Computed values

formula; space group; system; method; remark; result
Hf₆CN₅; C2/m; +0.8% axial strain in the [100] direction; DFT-r2SCAN; -; "density of states within about 0.4 eV of the Fermi level 0.248 states/eV per atom; energy relative to the unstrained cell 1.106 meV/atom; uniaxial stress, positive in tension 4.016 GPa"
NiTi₇Si₈; Pm; (001) biaxial strain, ε = -2.25%; BLYP; -; density of states within about 0.4 eV of the Fermi level 0.537 states/eV per atom
Nb₃HfN₄; C2/c; -; DFT-PBEsol; -; density of states within about 0.4 eV of the Fermi level 0.307 states/eV per atom
Co₃FeTe₈; R3̄; -; DFT-PBE; -; "density of states within about 0.4 eV of the Fermi level 0.571 states/eV per atom; spin polarisation near the Fermi level 17.72 %; largest spin moment on one atom 0.593 μB"
WNb₂Hf₃N₆; Cmmm; at a pressure of 10 GPa; DFT-PBEsol; -; density of states within about 0.4 eV of the Fermi level 0.415 states/eV per atom
ReMo₃S₈; Pmm2; (010) biaxial strain, ε = +2%; GFN1-xTB (tight binding); doubtful: it relaxed to a cell whose proportions differ from the given one's by over 8%; "density of states within about 0.4 eV of the Fermi level 0.232 states/eV per atom; energy relative to the unstrained cell 7.669 meV/atom; mean in-plane stress, positive in tension 3.408 GPa"
ZrNb₂N₃; P2/m; in the Hf₂ZrN₃ lattice; DFT-PBE; -; density of states within about 0.4 eV of the Fermi level 0.455 states/eV per atom
Pt₅Pd₄Fe₂Mn; Pmm2; in the MnFe₂Pd₄Ni₅ lattice; vdW-DF-C09; -; "density of states within about 0.4 eV of the Fermi level 0.912 states/eV per atom; spin polarisation near the Fermi level -18.85 %; largest spin moment on one atom 3.485 μB"